- PdPtNi$_{2}$Zn$_{4}$ (Pmmm), 2 + 2 superlattice: DFT (PBE) formation energy from the elements -0.39 eV per atom
- CsAuO (Cmcm): DFT (PBEsol) formation energy from the elements -0.84 eV per atom
- AuCuPd (P2/c), 2 + 2 superlattice: DFT (PBEsol) formation energy from the elements -0.04 eV per atom
- PtPdSi$_{2}$ (P2$_{1}$/m): r2SCAN+rVV10 (remark: doubtful: it includes the strain energy of another functional's geometry) formation energy from the elements -0.62 eV per atom
- Na2GeO3 (Cmc21): DFT (PBE) (remark: doubtful: it includes the strain energy of another functional's geometry) formation energy from the elements -1.74 eV per atom
- TaInSeS (Pmc2$_{1}$), 2 + 2 superlattice: AM05 formation energy from the elements -0.82 eV per atom
- Al$_{2}$VSbO$_{8}$ (P3m1), 2 + 2 superlattice: optB88-vdW formation energy from the elements -2.23 eV per atom
- PbSiSnGe (Pm), 2 + 2 superlattice: DFT (PBEsol) formation energy from the elements 0.24 eV per atom
- ZrN (P63/mmc): rev-vdW-DF2 formation energy from the elements -1.64 eV per atom [experiment: ZrN (rock-salt, Fm-3m): formation enthalpy = -88 kcal/mol (298 K)]
- InGaSeTe, sheet: r2SCAN+D3(BJ) (remark: doubtful: it includes the strain energy of another functional's geometry) formation energy from the elements -0.42 eV per atom
- Cu$_{6}$PdRhN$_{2}$ (P4/mmm), 2 + 2 superlattice: DFT (PBE) formation energy from the elements 0.22 eV per atom
- CaAl$_{2}$PbSi (P3m1): DFT (PBE) formation energy from the elements -0.14 eV per atom
- Ta$_{4}$NbVN$_{6}$ (P-6), 1 + 1 superlattice: DFT (r2SCAN) (remark: doubtful: it includes the strain energy of another functional's geometry) formation energy from the elements -1.29 eV per atom
- β-nickel(II) sulfide: DFT (r2SCAN) formation energy from the elements -0.47 eV per atom [experiment: formation enthalpy = -82 kJ/mol (millerite, 298.15 K)]
- C2 Cd1 Se2 Ti2 Zn1 (#25), (2+2) SL: DFT (PBE) formation energy from the elements -0.14 eV per atom
- BiSbSe$_{2}$Te, freestanding sheet: DFT-LDA formation energy from the elements -0.14 eV per atom